{"formula": "Be4La2YScO10", "sg": "P1", "xc": "GGA-PBE", "remark": "doubtful", "hole eff. mass (directional harmonic avg.) [mₑ]": 1.415}
{"formula": "zinc metagermanate", "sg": "C2/c", "xc": "GGA-PBE", "remark": "doubtful", "hole eff. mass (directional harmonic avg.) [mₑ]": 6.088}
{"formula": "AlBN2", "sg": "Pmc2_1", "xc": "GGA-PBEsol", "hole eff. mass (directional harmonic avg.) [mₑ]": 0.893}
{"formula": "AgCl2Cs2F4In", "sg": "I4/mmm", "xc": "r²SCAN", "hole eff. mass (directional harmonic avg.) [mₑ]": 1.243}
{"formula": "Al3As2GaIn4P6", "sg": "Pm", "xc": "PW91", "hole eff. mass (directional harmonic avg.) [mₑ]": 0.154}
{"formula": "tetragonal copper(I) iodide", "case": "atomically thin sheet, 5-layer slab", "xc": "PBE+D3(BJ)", "hole eff. mass (directional harmonic avg.) [mₑ]": 0.452}
{"formula": "silicon disulfide", "sg": "P4_2/nmc", "case": "atomically thin sheet, 4-layer slab", "xc": "r2SCAN+D3(BJ)", "remark": "doubtful", "hole eff. mass (directional harmonic avg.) [mₑ]": 0.625}
{"formula": "Hf4S7Te", "case": "atomically thin sheet", "xc": "GGA-PBEsol", "hole eff. mass (directional harmonic avg.) [mₑ]": 0.214}
{"formula": "GaIn2N6Sc3", "sg": "C2/m", "xc": "GGA-PBEsol", "remark": "doubtful", "hole eff. mass (directional harmonic avg.) [mₑ]": 0.409}
{"formula": "BaCaH6Li2", "sg": "Fm-3m", "xc": "LDA", "hole eff. mass (directional harmonic avg.) [mₑ]": 0.280, "Hill-averaged shear modulus GH [GPa]": 52.17, "E_Hill [GPa]": 116.2, "highest zone-center phonon frequency of the computed cell [cm⁻¹]": 1212, "νH": 0.114, "vL (polycrystal) [km/s]": 6.166}
{"formula": "Ga2AlPAs2", "sg": "Imm2", "xc": "PBEsol+D3", "hole eff. mass (directional harmonic avg.) [mₑ]": 0.178}
{"formula": "GaInSe2", "sg": "Pm", "xc": "r2SCAN+D3(BJ)-ATM", "hole eff. mass (directional harmonic avg.) [mₑ]": 0.224}
{"formula": "Ga4Al2P3Sb2As", "sg": "Cm", "xc": "LDA", "hole eff. mass (directional harmonic avg.) [mₑ]": 0.173, "energy of mixing ΔE_mix (reference states: Ga4Al2P3As3 and Ga4Al2P3Sb3, both in space group Cm) [meV per atom]": 1.504}
{"formula": "thallium(I) oxide", "sg": "R-3m", "case": "atomically thin sheet, 2-layer slab", "xc": "r²SCAN", "hole eff. mass (directional harmonic avg.) [mₑ]": 0.525}
{"formula": "GaInSSe", "sg": "R3m", "case": "atomically thin sheet, 2-layer slab", "xc": "rSCAN", "remark": "doubtful", "hole eff. mass (directional harmonic avg.) [mₑ]": 3.517}
{"formula": "Al2GaInSSe5", "sg": "Pm", "xc": "GGA-PBEsol", "hole eff. mass (directional harmonic avg.) [mₑ]": 0.717, "energy of mixing ΔE_mix (reference states: InGaAl2Se6 and InGaAl2S6, both in space group Pm) [meV per atom]": 11.82}